| crystal | space group | method | result |
|---|---|---|---|
| NiPd4Pt | C2/m, #12 | DFT (r2SCAN) | field gradient Vzz (Pt) 1.68 ×10²¹ V/m²; field gradient's asymmetry (Pt) 0.16 |
| K4Os2OCl10 | I4/mmm, #139 | r2SCAN+rVV10 | field gradient Vzz (Os) 5.58 ×10²¹ V/m²; field gradient's asymmetry (Os) 0.00; quadrupole coupling size (Os) 116 MHz; highest NQR line (Os) 58.1 MHz; field gradient Vzz (O) -0.45 ×10²¹ V/m² |
| Mg6Pd2Au | P-3m1, #164 | DFT (r2SCAN) | field gradient Vzz (Au) 3.93 ×10²¹ V/m²; field gradient's asymmetry (Au) 0.00 |
| Rh2AuSi | P4/mmm, #123 | DFT (r2SCAN) | field gradient Vzz (Au) 9.12 ×10²¹ V/m²; field gradient's asymmetry (Au) 0.00; quadrupole coupling size (Au) 121 MHz; highest NQR line (Au) 60.3 MHz |
| Ca2Au2Sn | Immm, #71 | DFT (r2SCAN) | field gradient Vzz (Au) 36.0 ×10²¹ V/m²; field gradient's asymmetry (Au) 0.17 |
| SrAu2In2 | I4/mmm, #139 | DFT (r2SCAN) | field gradient Vzz (Au) -11.3 ×10²¹ V/m²; field gradient's asymmetry (Au) 0.00 |
| Ca2PtGe | P2_1/m, #11 | DFT (r2SCAN) | field gradient Vzz (Pt) -46.1 ×10²¹ V/m²; field gradient's asymmetry (Pt) 0.11; field gradient's asymmetry (Ge) 0.80 |
| Sc4MgCu2Au | R-3m, #166 | DFT (r2SCAN) | field gradient Vzz (Au) 8.48 ×10²¹ V/m²; field gradient's asymmetry (Au) 0.00; quadrupole coupling size (Au) 112 MHz; highest NQR line (Au) 56.1 MHz |